Simulation summary

formula; space group; case; theory; remark; result; expt.
Bi2Te2Se; -; nanosheet; HSE; doubtful; ionization potential (IP) 6.34 eV; -
AuCuIn2; #164; -; LDA; -; average DOS within approximately ±0.4 eV of the Fermi level 0.410 states/eV per atom; -
aluminum arsenate; #82; -; GGA-PBEsol; -; "unit-cell parameter a 5.108 Å; c 7.561 Å; crystal density 2.793 g cm⁻³; ⟨d_NN⟩ 1.711 Å; average distance between As and its 4 nearest neighbours 1.700 Å"; AlAsO4 (alarsite, P3121): density 3.32 g/cm³
Rb2BiAsO6; #225; -; r²SCAN; -; volume 13.5 Å^3/atom; -
monoclinic dicopper tin trisulfide; -; (010) surface, 11.6 Å thin film; r²SCAN; -; computed smallest direct gap 0.320 eV; -
Sc3AlN4; Pmmm; neutral Al vacancy, under +0.75% of biaxial strain in the (100) plane ({110} on the underlying cubic axes), 32-atom cell; HSE; -; "computed widest band gap in the vicinity of the Fermi level 1.339 eV; computed HOMO-LUMO gap 0.000 eV"; -
NbW3S3Se5; #6; -; PBE+D3(BJ); -; average DOS within approximately ±0.4 eV of the Fermi level 0.249 states/eV per atom; -
cesium chloride; #221; (110) surface, 11.2 Å thin film; PBE+D4; -; computed smallest direct gap 4.221 eV; bulk CsCl (Pm-3m): band gap 8.3 eV